[PBE] HfGe₃Si₂N₈ in Pm, #6: volume = 12.7 Å³ per atom
[rigid-ion Morse (force field)] BaSr₂MgGe₂O₈ in P3̄m1, #164, ε_biax = -3% in the (0001) plane: volume = 13.7 Å³ per atom